Simulation summary

formula, case, method, remark, ΔE of dissociation at 0 K [eV]
fragmentation pathway [NbOCl]⁺ → NbCl + [O]⁺ (gas phase), -, ωB97M-V//ωB97X-D3(BJ), not checked against measurements, 13.30
unimolecular decomposition of the isolated Rh(OH)2 cation to Rh(OH) + OH⁺, -, ωB97M-V//ωB97X-D3(BJ), not checked against measurements; a ground state's spin is unsure, 7.04
gas-phase bond cleavage in InCl2(NiPr2)⁻ yielding InCl(NiPr2) + Cl⁻, -, ωB97M-V//ωB97X-D3(BJ), not checked against measurements, 2.01
the gas-phase dissociation HfEtCl3⁺ → HfEtCl2⁺ (rearranged) + Cl, -, ωB97M-V//ωB97X-D3(BJ), not checked against measurements, 3.07
fragmentation pathway [GeF2(NH2)2]⁺ → GeF(NH2)2 + [F]⁺ (gas phase), -, ωB97M-V//ωB97X-D3(BJ), not checked against measurements, 13.04
gas-phase dissociation MoCp(allyl)(CO)⁻ → MoCp(allyl)⁻ + CO, -, ωB97M-V//ωB97X-D3(BJ), not checked against measurements; a ground state's spin is unsure, 2.26
the gas-phase dissociation SiF4(thf)⁻ (in loosely held pieces) → SiF4⁻ + THF, thf: tetrahydrofuran, ωB97M-V//ωB97X-D3(BJ), not checked against measurements; the ion is at best metastable; a dipole-bound anion wouldn't show in this basis, 0.34
gas-phase dissociation Mo(NtBu)(NH2)⁻ → Mo(NH2)⁻ + NtBu, -, ωB97M-V//ωB97X-D3(BJ), not checked against measurements, 4.84
gas-phase dissociation As(vinyl)2⁻ → As(vinyl)⁻ + C2H3, -, ωB97M-V//ωB97X-D3(BJ), not checked against measurements, 3.31
gas-phase dissociation WCp(NO)⁺ → W(NO)⁺ + Cp, -, ωB97M-V//ωB97X-D3(BJ), not checked against measurements; spin-contaminated; a ground state's spin is unsure, 5.69
fragmentation pathway [Ru(O)H]⁺ → RuH + [O]⁺ (gas phase), -, ωB97M-V//ωB97X-D3(BJ), not checked against measurements; a ground state's spin is unsure, 9.47
Cl loss from MgFCl⁺ to give MgF⁺ in the gas phase, -, ωB97M-V//ωB97X-D3(BJ), not checked against measurements, 1.05
breakup of the free Si3Cl8⁻ ion into separated Si(SiCl3)Cl2 and SiCl3⁻ fragments, parent molecule: octachlorotrisilane, ωB97M-V//ωB97X-D3(BJ), not checked against measurements, 1.80
gas-phase dissociation MoCp2(NH2)2⁻ → MoCp(NH2)2⁻ + Cp, -, ωB97M-V//ωB97X-D3(BJ), not checked against measurements; a ground state's spin is unsure, 2.36
neutral loss of PS from rearranged gaseous PS2⁺ yielding S⁺, -, ωB97M-V//ωB97X-D3(BJ), not checked against measurements, 5.22
the gas-phase dissociation HfHF3⁺ → HfF3⁺ + H, -, ωB97M-V//ωB97X-D3(BJ), not checked against measurements, 0.29